At the r2SCAN+U level, MgMnReTcO6 (space group P1) shows a theoretical density of 7.01 g/cc and a ΔE vs. competing phases of 45 meV per atom.
At the r²SCAN level, ThUC₂ (space group I4₁/amd) shows a maximum local moment m_max of 1.00 μ_B, a saturation magnetisation μ_0M_s of 0.00 T, a modulus of the electron spin polarization P(EF) of 0.0 % and an E(lowest non-FM order) − E(FM) of -11 meV per magnetic atom.
At the r²SCAN level, Re₂Pd (space group P3̄m1) (non-spin-polarized) shows a calculated Eg of 0.00 eV.
At the HSE level, CaZrSiO5 (space group P-1) shows a calculated minimum direct band gap of 6.29 eV.
According to r2SCAN+U, CrTi₂O₅ (space group Pmma) has a theoretical density of 4.35 g/cc and a ΔE vs. competing phases of 86 meV per atom.
At the r²SCAN level, BaSn(BO3)2 (space group R-3) shows a calculated minimum direct band gap of 4.84 eV.
According to r²SCAN, RbLi₂YF₆ (space group P4/mmm) has a calculated Eg of 6.29 eV.
According to r2SCAN+rVV10, TlAl₃Te₅ (space group Cm) has a calculated Eg of 0.77 eV.
At the r2SCAN+D4 level, Si₃H₃OBr₇·2H₂O (space group P1) (non-spin-polarized) shows a V/N of 20.9 A^3/atom.
According to r2SCAN+rVV10, TlAgCd₂Se₄ (space group I4̄) has a magnetic moment of 0.00 μB per atom.
According to r2SCAN+rVV10, PbCdIn₂Te₄ (space group P4/mmm) has a theoretical density of 7.27 g/cc, a cohesive energy of 2.87 eV/atom and a density of states at the Fermi level of 0.266 per eV per atom.
At the GGA-PBE level, LaRhGa (space group Pnma) shows a formation energy of -0.82 eV/atom.
According to r2SCAN+rVV10, CsLi₂Bi (space group Fm3̄m) has a V/N of 29.2 A^3/atom.
According to r2SCAN+rVV10, Hg₂TeBr₃ (space group C2/m) has a theoretical density of 6.62 g/cc and a cohesive energy of 1.78 eV/atom.
According to r2SCAN+rVV10, Tm2Zr2O5Te2 (space group I4/mmm) has a V/N of 19.4 A^3/atom.
According to r²SCAN, RbCuMn₃S₄ (space group Cmme) has a maximum local moment m_max of 3.93 μ_B, a saturation magnetisation μ_0M_s of 0.00 T and an E(lowest non-FM order) − E(FM) of -414 meV per magnetic atom.
According to r²SCAN, Ti₃In (space group Pm3̄m) has a compression modulus of 102 GPa.
According to r2SCAN+rVV10, Ag₂Mn₃Te₄ (space group I4̄2m) has a calculated minimum direct band gap of 1.47 eV.
According to r2SCAN+rVV10, ReTcTe4 (space group P-1) has a V/N of 25.8 A^3/atom.
At the r2SCAN+rVV10 level, SrPbBr₄ (space group P1̄) shows a magnetic moment of 0.00 μB per atom.
At the r²SCAN level, YAcO₂Cl₂ (space group Pmc2₁) shows a theoretical density of 5.93 g/cc and a cohesive energy of 6.09 eV/atom.
At the r²SCAN level, NaLi₅B₂N₄ (space group P2/c) shows a V/N of 9.8 A^3/atom.
At the GGA-PBE level, Ca₂BiH (space group I4̄2d) (non-spin-polarized) shows a V/N of 25.5 A^3/atom.
At the r2SCAN+rVV10 level, LiCdP (space group P63mc) shows a magnetic moment of 0.00 μB per atom.